Calculated properties

the oxidation of SiHF2-SiH3 (a cluster analogue of silicon) at its Si-Si linkage by H2O2 plus HF in aqueous media (3 further explicit waters, etchant at 1 mol/L, its parts already together, multistep oxidation) was studied in DLPNO-CCSD(T)/CBS//B3LYP-D4 plus ωB97M-V/SMD solvation (remark: this method missed its lab check; in ωB97M-V/SMD it lies below a neighboring minimum, so is no barrier from that side), where its G_rel of the Si–O bond-forming, H-transfer transition state TS1 (25 °C, zero at separated reactants) equals 46.4 kJ/mol.
Os3(CO)10H2 in the solid state (molecular crystal, space group P-1, 2 formula units per primitive cell) was studied in r²SCAN+rVV10//rev-vdW-DF2 (remark: the same calculation in rev-vdW-DF2 missed its lab check on differences between like compounds; melting and decomposition are ignored), where its log₁₀[p_vap(0 °C)/Pa] equals -4.3, its log₁₀[p_vap(25 °C)/Pa] equals -2.4, its log₁₀[p_vap(50 °C)/Pa] equals -0.8, its log₁₀[p_vap(100 °C)/Pa] equals 1.7 and its sublimation temperature at 1 Torr vapor pressure equals 384 K.
Within r²SCAN+rVV10, an antiparallel bilayer of MgCl2 on ZrS2 with its upper layer shifted 7/12 of the cell's long diagonal from AbC CbA stacking (sites lettered from the bottom, anions in capitals, strained to a common lattice, AbC AcB is at 1/3) (remark: not checked against measurements) is found to have an energy measured from that of the AbC AcB stacking sequence of 11.94 meV per unit cell, a vdW gap d_vdW (atomic plane to atomic plane) of 3.185 Å and a change in electrostatic potential from the bottom vacuum to the top vacuum of 77.1 mV.
Within optB88-vdW//rev-vdW-DF2, I loss from SiFI3* to give SiFI2* and I* on the Si-terminated (210) facet of HfSi (axis convention b < c < a) (remark: the same calculation in rev-vdW-DF2 missed its lab check; an adsorbate has partly split; it probably has a faster way to split; no saddle, as the path falls straight to the products) is found to have an E_a along the proposed path (from the adsorbed reactant) of 0.10 eV.
The reaction AlCH3(g) + H* → AlH(CH3)* (insertion in a surface bond) at a surface N atom on H-terminated InN(000-1) (H on three top atoms in four, 1.30 nm² cell) was studied in rev-vdW-DF2//r²SCAN+rVV10 (remark: not checked against measurements), where its E_a (relative to the adsorbed state) equals 1.74 eV, its saddle-point energy relative to the separated reactants equals -0.83 eV and its backward reaction barrier equals 1.72 eV.
Within DFT (r2SCAN), an O atom (bonded to 3 Ga; 3.16 Å from the defect) at an O vacancy holding one H (charge +1; as H on metal; the missing O was bonded to 3 Ga; nearest metals Ga at 1.9 Å, Ga at 2.2 Å, Ga at 2.2 Å, Ga at 3.2 Å and Ga at 3.4 Å) in amorphous-phase Ga2O3 (remark: not checked against measurements; a learned potential made the glass; without the cell's charged background, about 0.2 eV higher per unit of positive charge; with the core hole its sign may differ) is found to have an initial-state O 1s core-level shift (CLS) from the mean O binding energy in the defect-free film of -0.16 eV and a ΔE_B(O 1s, initial state) with respect to the same site in the defect-free cell of 0.12 eV.
Within DFT (r2SCAN), a periodically ordered alloy containing 1 Bi_Mo per 16 Mo lattice sites in Mo (molybdenum) (#229) (neutral Mo15Bi cell of symmetry Pm-3m) (remark: good to about 1 Å³) is found to have a volume difference from the pure host crystal per bismuth atom of 7.0 Å3.
An F atom (bonded to C, and to Ti of the surface; one of 2 alike) of intact adsorbed hexafluorobutadiene on bare anatase TiO2(101) (coverage 0.86 per nm²) was studied in PBEsol ΔSCF on r²SCAN+rVV10 geometries (remark: its lab check passed, but had no case like this; at best metastable, as a reacted form is lower), where its F 1s core ionization energy (relative to the vacuum level of the surface with no adsorbate, calibrated using one experimental peak) equals 693.19 eV.
Within PBEsol ΔSCF on HSE06 geometries, a Ga atom (bonded to 1 H at 1.57 Å and 3 O at 1.88 to 1.93 Å; bonded to the added H; 0.2 Å into the β-Ga2O3 from the interface) at interstitial H (charge -1; 1.1 Å into the amorphous Al2O3 from the interface) in a stack of amorphous Al2O3 on (-201) β-Ga2O3 (remark: atoms' shifts narrowly missed their lab check; one small model of the interface; the glass has partly ordered) is found to have a total Ga 2p core-level shift referenced to the mean line of defect-free β-Ga2O3 of -0.96 eV, an initial-state part of the Ga 2p shift (relative to the mean line inside the β-Ga2O3 without the defect) of -0.71 eV and a final-state (screening) part of the Ga 2p shift (relative to the mean line inside the β-Ga2O3 without the defect) of -0.25 eV.
Within HSE06-D3(BJ)//r²SCAN+rVV10, the reaction N-H* + AlMe3 → N-AlMe2* + CH4 (first ligand exchange) on aminated monoclinic HfO2(001), with 3.8 bridging NH2 and 3.8 bridging OH per nm² (1.06 nm² cell) (remark: r2SCAN+rVV10 missed its lab check on barriers) is found to have a forward barrier from the adsorbed state of 1.13 eV, a relative energy of the TS (separated reactants = 0) of -0.61 eV and an E(TS) − E(adsorbed products) of 1.91 eV.
an O-vacancy-bound H (one per vacancy) in a-In2O3 with 150 atoms per cell (charge -1, with H bonded to In at 1.81 Å, In at 2.19 Å, and 2.50 Å from the nearest O) was studied in DFT (r2SCAN) (remark: a learned potential made the glass; this method's wavenumbers just missed their lab check), where its highest-frequency H vibrational mode (harmonic) equals 1390 cm^-1 and its net atomic charge of H from Bader analysis equals -0.46 e.
the In_6 cluster on W(110) with a 1/2 ML (2×1) O overlayer in threefold hollows (lowest form found, unreacted with the surface) was studied in r²SCAN+rVV10 (remark: this method missed its lab check; a larger cell may hold a lower, longer shape; the flat form isn't level), where its island binding energy per atom with respect to well-separated adatoms (> 0 if bound) equals 0.04 eV, its ΔE for detaching one adatom to infinite separation on the surface equals 0.09 eV, its per-atom atomization energy of the supported cluster, to free atoms and the bare surface equals 2.79 eV, its energy cost of dividing into two surface-bound clusters with 4 and 2 atoms equals -0.14 eV and its energy cost of dividing into two surface-bound clusters with 3 and 3 atoms equals -0.31 eV.
Within r²SCAN+rVV10, an F atom (bonded to Si of the surface; one of 3 alike) of reacted NF3 (split into N (on N) and 3 × F (on Si)) on β-Si3N4 (0001) surface without adsorbates (coverage 0.67 per nm²) (remark: the surface is metastable, as it has a lower form; other products may be lower) is found to have a F–Si(surf) bond length of 1.57 Å and a z − z(top heavy atom of the adsorbate-free surface) of 1.1 Å.
Within r²SCAN+rVV10, an F atom (bonded to S, and to Ru of the surface; one of 2 alike) of intact adsorbed SF4 on (2×2)-O_hcp/Ru(0001) at θ_O = 0.25 (coverage 0.99 per nm²) (remark: at best metastable, as a reacted form is lower; a bond of the surface opens) is found to have a d_F-S of 1.84 Å, a F–Ru(surf) bond length of 2.19 Å and a z − z(top heavy atom of the adsorbate-free surface) of 1.0 Å.
The etch reaction AlF3(s) + PEt3(g) → AlF3(PEt3)(g) of bulk AlF3 (R-3c) was studied in rev-vdW-DF2//r²SCAN+rVV10 (remark: only r2SCAN+rVV10 has a lab check's verdict), where its overall reaction energy, normalised to the number of atoms removed equals 1.23 eV.
Within DD-RSH-CAM, rhenium substituting for silicon in zircon (ZrSiO4) is found to have a ZPL position for hole capture by a center of charge 0 of 4.49 eV, a reorganization energy for hole capture by the q = 0 defect of 1.26 eV, an average phonon energy for hole capture in charge state 0 of 87 meV, a lower bound on the electron–phonon coupling strength (Huang–Rhys S) for hole capture at defect charge 0 of 14.6, a classical energy barrier for hole capture by multiphonon emission at charge 0 of 2.06 eV and an emission peak energy for radiative hole capture in charge state 0 of 3.22 eV.